Calculated properties

We ran transition-state theory on HSE06-D3(BJ)//r2SCAN+rVV10 on the reaction Si3H8(g) + H* → SiH3* + Si2H6(g) (exchange with a surface group; the molecule's Si atom gives one of its own H atoms to the leaving group, and takes the surface's) at a surface Si atom on strained Si(001)-2x1:H (−3.0% in-plane, negative for compression) (cell cross-section 2.22 nm² parallel to the surface) (remark: not checked against measurements; a higher saddle may lie on the way; a lower path may exist) and found that its log10 of the rate of crossing the barrier in s⁻¹ (from the gas at 1 Torr, per free site, 400 °C) is -9.1, its log10 of the rate of crossing the barrier in s⁻¹ (from the gas at 1 Torr, per free site, 600 °C) is -6.6, its log10 of the rate of crossing the barrier in s⁻¹ (from the gas at 1 Torr, per free site, 800 °C) is -5.0, its log10 of the rate of crossing the barrier in s⁻¹ (from the gas at 1 Torr, per free site, 1000 °C) is -3.9, its log10 of the rate constant of crossing the barrier in s⁻¹ (from the adsorbed state, 400 °C) is -1.5 and its log10 of the rate constant of crossing the barrier in s⁻¹ (from the adsorbed state, 600 °C) is 1.8.

We ran transition-state theory on RPBE//r2SCAN+rVV10 on the etch step (*O)2SiF2 + CF2(g) → (*O)SiF2-CF2-*O (CF2 inserting into the Si-O back bond; once the site has reacted with 1 HF) on OH-covered SiO₂ (101) surface (α-cristobalite model) with 4.9 (Si-O)3Si-OH groups per nm² (simulation cell with a 1.63 nm² cross-section parallel to the surface) (remark: r2SCAN+rVV10 missed its lab check on barriers) and found that its log10 of the rate of crossing the barrier in s⁻¹ (from the gas at 1 Torr, per free site, 25 °C) is -12.7, its log10 of the rate of crossing the barrier in s⁻¹ (from the gas at 1 Torr, per free site, 250 °C) is -6.9 and its log10 of the rate of crossing the barrier in s⁻¹ (from the gas at 1 Torr, per free site, 600 °C) is -3.7.